Simulation summary

compound & space group & system & theory & remark & result \\
\hline
MgCd5Te6 & C222 & - & MACE-MPA-0 (machine-learned potential) & - & volume 36 A^3/atom \\
orthorhombic Ga$_3$AlAs$_2$N$_2$ & Cmm2 & - & HSE06 & doubtful: it includes the strain energy of another functional's geometry & formation energy per atom -0.3 eV atom⁻¹ \\
tetragonal MgTl$_2$SiSe$_4$ & I$\bar{4}$2m & - & GLLB-SC & - & hole effective mass (harmonic mean over directions) 0.698 m_0 \\
orthorhombic InTaO$_4$ & Cmmm & on the lattice of GaTaO4 & HISS & - & wavenumber of the lowest-lying optical phonon at the Brillouin zone centre (negative if imaginary) -137.7 1/cm \\
orthorhombic Ag$_2$In & Cmcm & - & SevenNet-0 (machine-learned potential) & - & wavenumber of the lowest-lying optical phonon at the Brillouin zone centre (negative if imaginary) 44.29 1/cm \\
orthorhombic InGa$_2$Sb$_3$ & C222$_1$ & - & PET-OMat-S (machine-learned potential) & - & formation energy per atom -0.1 eV atom⁻¹ \\
monoclinic Au$_2$Ag$_8$InSb & C2/m & - & PET-MAD-S 1.6 (machine-learned potential) & - & wavenumber of the lowest-lying optical phonon at the Brillouin zone centre (negative if imaginary) 52.51 1/cm \\
tetragonal CoMn$_2$Ni & P4/mmm & on the lattice of CoPt2Ni & PBEsol & - & mean NN distance 2.612 Å; average of the 12 shortest interatomic distances from the Mn site 2.635 Å \\
TiNbGe & Pmmn & - & PET-OMAD-S (machine-learned potential) & - & Hill-averaged shear modulus G$_H$ 55.51 GPa; Young's modulus (Voigt–Reuss–Hill average) 147.2 GPa; Poisson's ratio (Voigt–Reuss–Hill average) 0.326; speed of sound (longitudinal, polycrystalline) 5.492 km s⁻¹; S-wave velocity of the polycrystalline material 2.788 km s⁻¹; θ$_D$ from elastic constants 365.1 K \\
hexagonal Au$_3$Ni$_2$In & P$\bar{6}$m2 & - & AM05 & - & volume 15 A^3/atom \\
tetragonal Co$_4$Al$_3$Ge & P4/mmm & - & MACE-MPA-0 (machine-learned potential) & without LO-TO splitting & highest optical phonon frequency at Γ 375 1/cm \\
monoclinic AgTaWMo & Pm & - & r2SCAN & - & formation energy per atom 0.3 eV atom⁻¹ \\